1. tantalum(IV) sulfide (TaS₂), atomically thin sheet, +2.4% biaxial strain in its plane: PET-OMAD-S (machine-learned potential) lowest optical phonon at the zone centre (negative if imaginary) 218.7 cm⁻¹
2. KRbH₄N₂ (space group Pm), +0.75% uniaxial strain along [100]: DFT (LDA) electron effective mass 0.39 m_e
3. NiPtIrRu (space group Pmmm): revPBE density of states within about 0.2 eV of the Fermi level 1.598 states/eV per atom, mean Fermi velocity 2.966 10⁵ m/s
4. KLi3H8N4 (space group I-4): WC calculated smallest direct gap 2.462 eV
5. NiIrCl6 (space group C2), -4.5% uniaxial strain along [100]: DFT (LDA) density of states within about 0.2 eV of the Fermi level 0.536 states/eV per atom, spin polarisation near the Fermi level 93.27 %, largest spin moment on one atom 0.757 μB, energy relative to the unstrained cell 9.246 meV/atom, uniaxial stress, positive in tension -3.461 GPa
6. GaMnGe (space group P4/nmm), +1% biaxial strain in the (100) plane: PET-OMat-S (machine-learned potential) volume 15.3 Å³/atom
7. Ti₂HfSiO₈ (space group Pm), -1.5% uniaxial strain along [010]: DFT (LDA) volume 9.9 Å³/atom
8. AlBiSc₂O₆ (space group R3): SevenNet-0 (machine-learned potential) volume 12.1 Å³/atom